Co2AlSi in #225, +1.6% biaxial strain in (110), no Poisson relaxation
functional: TPSS
DOS near E_F (about ±0.2 eV): 0.289 states/eV per atom
⟨v_F⟩: 6.222 10⁵ m/s
spin polarization P close to the Fermi level: 61.15 %
highest spin moment of any atom: 0.638 μB

Sr2MgAl in R3m
functional: r2SCAN+SOC
DOS near E_F (about ±0.2 eV): 0.838 states/eV per atom
⟨v_F⟩: 3.630 10⁵ m/s